First-principles data

At the r2SCAN meta-GGA level, Na6Li2Hg in P4mm shows a mass per unit volume of 2.14 g/cm3, a ΔE vs. competing phases of 26 meV atom⁻¹, a cohesive energy of the solid of 1.20 eV atom⁻¹ and a density of states at the Fermi level of 0.41 per eV per atom.

According to r2SCAN meta-GGA, TaSeS in P21/m has a mass per unit volume of 7.33 g/cm3, a ΔE vs. competing phases of 26 meV atom⁻¹, a cohesive energy of the solid of 5.52 eV atom⁻¹ and a density of states at the Fermi level of 0.50 per eV per atom.

At the r²SCAN+rVV10 level, HfPtSn in F-43m shows a mass per unit volume of 12.93 g/cm3, a ΔE vs. competing phases of -221 meV atom⁻¹ and a cohesive energy of the solid of 6.51 eV atom⁻¹.

According to r2SCAN meta-GGA, dolomite-type MgSnB2O6 has a mass per unit volume of 4.52 g/cm3, a ΔE vs. competing phases of -22 meV atom⁻¹ and a cohesive energy of the solid of 5.96 eV atom⁻¹.

At the r2SCAN meta-GGA level, hexagonal In3Sr in P63/mmc shows a mass per unit volume of 6.20 g/cm3, a ΔE vs. competing phases of 57 meV atom⁻¹, a cohesive energy of the solid of 2.68 eV atom⁻¹ and a density of states at the Fermi level of 0.57 per eV per atom.

At the DFT (PBE) level, cubic AlCuZr2 in Fm-3m shows a mass per unit volume of 6.11 g/cm3, a ΔE vs. competing phases of 83 meV atom⁻¹, a cohesive energy of the solid of 5.10 eV atom⁻¹ and a density of states at the Fermi level of 0.27 per eV per atom.

At the r²SCAN+D4 level, rhombohedral zirconium trichloride in R-3c shows a mass per unit volume of 2.89 g/cm3, a ΔE vs. competing phases of 18 meV atom⁻¹ and a density of states at the Fermi level of 0.05 per eV per atom. Experiment gives ZrCl3 (phase not stated) a density of 3 g/cm³ (291 K).

At the r2SCAN meta-GGA level, tetragonal Be2SrN2 in I4/mcm shows a mass per unit volume of 3.74 g/cm3, a ΔE vs. competing phases of -122 meV atom⁻¹ and a cohesive energy of the solid of 5.02 eV atom⁻¹.

According to HSE06+D3, α-tin monoxide in P4/nmm has a mass per unit volume of 6.81 g/cm3 and a ΔE vs. competing phases of 59 meV atom⁻¹. Measurements on it find a density of 6.446 g/cm³ (tetragonal, 273 K).

At the r²SCAN+rVV10 level, rhombohedral TiHf2Sb3 in R-3m shows a mass per unit volume of 9.12 g/cm3, a ΔE vs. competing phases of 66 meV atom⁻¹, a cohesive energy of the solid of 5.01 eV atom⁻¹ and a density of states at the Fermi level of 0.65 per eV per atom.

At the r2SCAN meta-GGA level, tetragonal Ir2NaAs2 in I4/mmm shows a mass per unit volume of 9.34 g/cm3, a cohesive energy of the solid of 4.64 eV atom⁻¹ and a density of states at the Fermi level of 0.26 per eV per atom.

According to r2SCAN meta-GGA, hexagonal AlScCO in P63mc has a mass per unit volume of 3.57 g/cm3.

At the r2SCAN meta-GGA level, hexagonal tungsten bronze W3RbO9 in P6/mmm shows a mass per unit volume of 7.19 g/cm3, a ΔE vs. competing phases of -11 meV atom⁻¹, a cohesive energy of the solid of 6.24 eV atom⁻¹ and a density of states at the Fermi level of 0.11 per eV per atom.

According to r2SCAN meta-GGA, zirconium carbosulfide MAX phase in P63/mmc has a mass per unit volume of 6.06 g/cm3, a ΔE vs. competing phases of -55 meV atom⁻¹, a cohesive energy of the solid of 7.04 eV atom⁻¹ and a density of states at the Fermi level of 0.18 per eV per atom. As measured, it has a density of 6.2 g/cm³ (theoretical density from lattice parameters).

According to r2SCAN meta-GGA, tetragonal polonium tetrachloride in I41/amd has a mass per unit volume of 4.47 g/cm3, a ΔE vs. competing phases of 83 meV atom⁻¹ and a cohesive energy of the solid of 2.24 eV atom⁻¹.

At the r²SCAN+rVV10 level, rhombohedral GaMgCl3 in R3m shows a mass per unit volume of 2.75 g/cm3, a ΔE vs. competing phases of 116 meV atom⁻¹ and a cohesive energy of the solid of 3.36 eV atom⁻¹.